| formula | symmetry | case | functional | remark | result |
|---|---|---|---|---|---|
| rutile MgF2 | P42/mnm | Be on Mg's site | HSE | - | PL FWHM (300 K, electron capture, initial charge +1) 0.84 eV |
| ordered In0.25Al0.75As | P-43m, no. 215 | Sn replacing Al (SnAl), alloy with an ordered atomic arrangement | HSE | a lower state may be missing; a charge may not be stable; this method missed its lab check on levels | free-to-bound emission linewidth at room temperature (hole capture in charge state 0) 0.27 eV |
| ordered In0.25Al0.75P | P-43m, no. 215 | Rh replacing In (RhIn), alloy with an ordered atomic arrangement | HSE | - | PL FWHM (300 K, electron capture, initial charge 0) 0.30 eV |
| Zn4SeS3 | P-43m | Bi on S's site, an ordered alloy | DD-RSH-CAM | this method missed its lab check on levels | free-to-bound emission linewidth at room temperature (hole capture in charge state -1) 0.37 eV |
| rhombohedral YOF | R-3m | interstitial Pd | DD-RSH-CAM | a lower state may be missing; this method missed its lab check on levels | free-to-bound emission linewidth at room temperature (hole capture in charge state 0) 0.71 eV |
| zinc-blende gallium(III) phosphide | - | Pd replacing Ga (PdGa) | DD-RSH-CAM | - | free-to-bound emission linewidth at room temperature (hole capture in charge state -2) 0.27 eV |
| GaAl3P4 | P-43m | Mn on Ga's site, an ordered alloy | DD-RSH-CAM | a charge may not be stable; this method missed its lab check on levels | PL FWHM (300 K, electron capture, initial charge 0) 0.26 eV |
| α-TeO$_{2}$ | - | Au-on-Te substitution | HSE | - | free-to-bound emission linewidth at room temperature (hole capture in charge state -2) 0.63 eV |
| zinc-blende aluminium phosphide | - | Ir replacing Al (IrAl) | HSE | - | PL FWHM (300 K, electron capture, initial charge +1) 0.29 eV |
| rhombohedral perovskite lanthanum aluminum oxide | - | In replacing Al (InAl) | HSE | - | PL FWHM (300 K, electron capture, initial charge +1) 0.67 eV |
| bromellite (beryllia) | - | Gd replacing Be (GdBe) | DD-RSH-CAM | the carriers may be the host's own; this method missed its lab check on levels | free-to-bound emission linewidth at room temperature (hole capture in charge state 0) 0.83 eV |
| zircon-type ZrSiO4 | - | C replacing Zr (CZr) | HSE | - | free-to-bound emission linewidth at room temperature (hole capture in charge state -1) 1.21 eV |